Simulation summary

MnIrO4 (Cmmm), temperature: 300; Boltzmann equation in r²SCAN; mean width of the phonons, as a share of their frequency, in r2SCAN at 300 K: 0.9 %; share of the lattice thermal conductivity that is tunnelling between modes in r2SCAN at 300 K: 0.40 %
Cu2GaS3 (Cc); Boltzmann equation in r²SCAN; mean width of the phonons, as a share of their frequency, in r2SCAN at 300 K: 2.1 %
LiLaSe2 (R-3m); Boltzmann equation in r²SCAN; mean width of the phonons, as a share of their frequency, in r2SCAN at 300 K: 45.1 %
Ca3GdTe4 (R-3m), temperature: 300; Boltzmann equation in r²SCAN; mean width of the phonons, as a share of their frequency, in r2SCAN at 300 K: 1.2 %; share of the lattice thermal conductivity that is tunnelling between modes at 300 K by the Boltzmann equation in r2SCAN: 2.77 %
1T-silicon(IV) sulfide; Boltzmann equation in r²SCAN+rVV10; mean width of the phonons, as a share of their frequency, in r2SCAN at 300 K: 1.0 %
MgAg5Zn4 (P4/mmm); Boltzmann equation in r²SCAN; mean width of the phonons, as a share of their frequency, in r2SCAN at 300 K: 10.5 %
Y3Sc2Al3O12 garnet; Boltzmann equation in r²SCAN; mean width of the phonons, as a share of their frequency, in r2SCAN at 300 K: 1.5 %
Cs2GeF6 (caesium hexafluorogermanate) (Fm-3m); Boltzmann equation in r²SCAN; mean width of the phonons, as a share of their frequency, in r2SCAN at 300 K: 15.7 %
Ca4ZnO5 (C2/m), temperature: 300; Boltzmann equation in r²SCAN; mean width of the phonons, as a share of their frequency, in r2SCAN at 300 K: 21.7 %
NaAcS2 (I41/amd); Boltzmann equation in r²SCAN; mean width of the phonons, as a share of their frequency, in r2SCAN at 300 K: 9.7 %
Ra2Ge (Fm-3m); Boltzmann equation in r²SCAN; mean width of the phonons, as a share of their frequency, in r2SCAN at 300 K: 3.4 %
Hg3Se2S (Cc); Boltzmann equation in r²SCAN; mean width of the phonons, as a share of their frequency, in r2SCAN at 300 K: 14.9 %
Mn2ScO6 (P-31m); Boltzmann equation in r²SCAN; mean width of the phonons, as a share of their frequency, in r2SCAN at 300 K: 1.5 %
La2SnSe (R-3m), temperature: 300; Boltzmann equation in r²SCAN; mean width of the phonons, as a share of their frequency, in r2SCAN at 300 K: 0.7 %; share of the lattice thermal conductivity that is tunnelling between modes at 300 K by the Boltzmann equation in r2SCAN: 0.95 %
Suzuki-type Li6MgBr8; Boltzmann equation in r²SCAN; mean width of the phonons, as a share of their frequency, in r2SCAN at 300 K: 24.7 %